Calculated properties

LiSiSe2 (P2/m, #10) / r2SCAN meta-GGA / density 3.59 g/cm³ / energy above competing phases 8 meV/atom / cohesive energy 3.69 eV/atom
GeSi8C9 (P3m1, #156) / r2SCAN+rVV10 / density 3.57 g/cm³ / energy above competing phases 45 meV/atom / cohesive energy 6.46 eV/atom
Al4Be2Co (Cmcm, #63) / r2SCAN meta-GGA / density 3.45 g/cm³ / energy above competing phases 96 meV/atom / cohesive energy 3.97 eV/atom / states at Fermi level 0.18 per eV per atom
Al7YLu8O24 (P-1, #2) / PBE0 / density 8.21 g/cm³ / energy above competing phases 75 meV/atom
double perovskite TiCoLa2O6 / r2SCAN+U / density 6.45 g/cm³ / energy above competing phases -31 meV/atom
ordered Ga0.5Al0.5BO3 (P2/c, #13) / r2SCAN meta-GGA / density 4.31 g/cm³ / energy above competing phases 5 meV/atom / cohesive energy 6.20 eV/atom
Ti39S40 (Cm, #8) / DFT (PBEsol) / density 4.59 g/cm³ / energy above competing phases 11 meV/atom / states at Fermi level 0.17 per eV per atom
romarchite (SnO) / r2SCAN meta-GGA / density 6.25 g/cm³ / cohesive energy 4.41 eV/atom; vs observed: density 6.45 g/cm³ (given as specific gravity), cohesive energy 833 kJ/mol (heats of formation)